{"formula": "MoO2Cl2* dissociation to MoOCl2* + O* on CH3/Mo(110) with 3.6 CH3 species/nm²", "case": "surface cell area 1.12 nm²", "xc": "rev-vdW-DF2", "remark": "this method missed its lab check on clean surfaces' barriers", "energy of the transition state relative to the gas-phase reactant [eV]": -4.51, "energy of the transition state less that on the clean surface, both relative to the gas [eV]": 0.19}
{"formula": "N2H4* dissociation to NH2NH* and H* on the PhEt-covered Ru(0001) surface (1.3 PhEt/nm²)", "case": "1.59 nm² cell, PhEt: ethylbenzene", "xc": "rev-vdW-DF2", "remark": "this method missed its lab check on clean surfaces' barriers; any barrier to entering the layer is left out", "energy of the transition state relative to the gas-phase reactant [eV]": -0.49}
{"formula": "dissociation of adsorbed AlH2(Me-amd) into adsorbed AlH2 and adsorbed Me-amd on Rh(111)", "case": "Me-amd: N,N'-dimethylacetamidinate", "xc": "RPBE//rev-vdW-DF2", "energy of the transition state relative to the gas-phase reactant [eV]": -1.12}